Simulation summary

crystal & symmetry & case & functional & remark & result \\
\hline
amorphous In-Ga oxide (In:Ga = 3:1) & - & O atom (bonded to 1 In and 2 Ga; 2.88 Å from the defect) at an O vacancy (charge +2; the missing O was bonded to 2 In and 1 Ga; nearest metals Ga at 2.3 Å, In at 2.5 Å, In at 2.5 Å, Ga at 2.6 Å and In at 2.9 Å) & r2SCAN meta-GGA & such values missed their lab check; a learned potential made the glass; the sign means little, as η is near 1 & ¹⁷O QCC (C_Q) 4.28 MHz; quadrupolar asymmetry parameter ηQ 0.95 \\
adsorbate-free Al(111) surface & - & ordered monolayer of the thiol C6H5F9S (R-SH → RS* + ½ H2, R = 1H,1H,2H,2H-perfluorohexyl), areal density 3.63 nm⁻², 1-molecule supercell & r2SCAN+rVV10 on rev-vdW-DF2 geometries & not checked against measurements; a thicker slab binds a little more weakly & grafting energy per molecule from the vapour onto the ungrafted surface (favourable when negative) -1.75 eV \\
Pb2ZrTiO6 & R3m & Ir on Ti's site, with the pure elements as reservoirs & HSE06 hybrid DFT & a hybrid suits this metal reservoir poorly; not checked against measurements & energy of defect formation with the Fermi level at the gap centre 7.70 eV; favored charge state for the Fermi level at the gap center -1 e; charge-state +3 formation energy (EF at the VB maximum) 5.71 eV; charge-state +2 formation energy (EF at the VB maximum) 5.71 eV; charge-state +1 formation energy (EF at the VB maximum) 6.61 eV; charge-state 0 formation energy (EF at the VB maximum) 7.91 eV \\
interstitial B near the interface of HfO2/SiO2 on Si(001) (model 2) & - & 0.0 Å into the amorphous SiO2 from interface 3, the second interface of SiO2 with HfO2, bonded to 2 O at charge +3, bonded to 2 Hf + 1 O at charge -1 & HSE06 hybrid DFT & one site in one model; one charge is only metastable; includes a wider rearrangement of the stack; the defect moves or rebonds away from this site; not converged with the cell's size; its depth differs with its charge; this method missed its lab check; includes rebonding & mass-weighted distortion ΔQ (+3/+1) 18.3 amu^½ Å \\